DFT results

compound, space group, case, method, theoretical band gap [eV]
CrSnO4(100) surface, "I-4m2, no. 119", 5.7 Å slab, DFT-HSE06, 0.35